DFT results

1. rhombohedral cesium potassium beryllium phosphide (Cs<sub>2</sub>K<sub>2</sub>BeP<sub>2</sub>) (space group R-3m): LAK ρ 2.67 g cm⁻³, energy relative to competing phases 11 meV/atom
2. Rb2NaAuF6 (space group Fm-3m): r²SCAN ρ 5.13 g cm⁻³, cohesive energy 3.43 eV atom⁻¹
3. triclinic Br<sub>2</sub>I<sub>3</sub>Si<sub>2</sub> (space group P-1): r2SCAN+D4 ρ 3.65 g cm⁻³, energy relative to competing phases 189 meV/atom
4. orthorhombic HoAu intermetallic (space group Cmcm): r²SCAN ρ 12.98 g cm⁻³, energy relative to competing phases -93 meV/atom, density of states at the Fermi level 0.64 per eV per atom
5. rhombohedral lithium lanthanum germanide (Li<sub>4</sub>LaGe<sub>2</sub>) (space group R-3m): r²SCAN ρ 3.77 g cm⁻³, energy relative to competing phases 32 meV/atom, cohesive energy 3.10 eV atom⁻¹, density of states at the Fermi level 0.45 per eV per atom
6. Hf2Zr2In (space group P21/m): r²SCAN ρ 9.71 g cm⁻³, energy relative to competing phases 45 meV/atom, cohesive energy 5.46 eV atom⁻¹, density of states at the Fermi level 0.91 per eV per atom
7. chalcopyrite P<sub>2</sub>SnZn: r2SCAN+rVV10 ρ 4.57 g cm⁻³, energy relative to competing phases -32 meV/atom, cohesive energy 3.33 eV atom⁻¹ [experiment: density 4.53 g/cm³ (chalcopyrite, from lattice constants)]
8. orthorhombic RbPbBi intermetallic (space group C222<sub>1</sub>): r²SCAN ρ 6.82 g cm⁻³, cohesive energy 2.34 eV atom⁻¹
9. Ca2TiReO6 (space group P2_1/c): r²SCAN ρ 5.95 g cm⁻³, energy relative to competing phases 10 meV/atom, cohesive energy 6.23 eV atom⁻¹
10. CrSbO4 (space group I41md): GGA-PBE ρ 5.90 g cm⁻³, energy relative to competing phases -3 meV/atom, cohesive energy 4.83 eV atom⁻¹, density of states at the Fermi level 0.03 per eV per atom
11. rock-salt LaS (space group Fm-3m): r²SCAN ρ 5.56 g cm⁻³, cohesive energy 5.88 eV atom⁻¹, density of states at the Fermi level 0.59 per eV per atom [experiment: density 5.75 g/cm³ (293 K), cohesive energy 281 kcal/mol, or 6.093 eV per atom (298 K)]
12. BaPdSn2 (space group Cmcm): r²SCAN ρ 7.18 g cm⁻³, energy relative to competing phases -14 meV/atom, cohesive energy 3.91 eV atom⁻¹, density of states at the Fermi level 0.33 per eV per atom
13. tetragonal magnesium manganese selenide (MgMnSe<sub>2</sub>) (space group I-42d): r2SCAN+rVV10 ρ 3.89 g cm⁻³, energy relative to competing phases 29 meV/atom, cohesive energy 3.84 eV atom⁻¹
14. tetragonal Sc<sub>2</sub>Rh intermetallic (space group I4/mcm): r²SCAN ρ 5.34 g cm⁻³, energy relative to competing phases 29 meV/atom, cohesive energy 5.21 eV atom⁻¹, density of states at the Fermi level 0.99 per eV per atom
15. orthorhombic barium calcium telluride (BaCa<sub>2</sub>Te<sub>3</sub>) (space group Cmcm): GGA-PBE ρ 4.45 g cm⁻³, energy relative to competing phases 175 meV/atom, cohesive energy 3.69 eV atom⁻¹
16. Na4Ag3Cl7 (space group I4/mmm): r2SCAN+rVV10 ρ 3.72 g cm⁻³